1. orthorhombic NiPd2O4 in Cmmm: GGA-PBEsol (remark: doubtful: the cell and its end members may not have kept one structure) energy of mixing ΔE_mix (reference states: Ni3O4 and Pd3O4, both in space group Cmmm) -37.59 meV/atom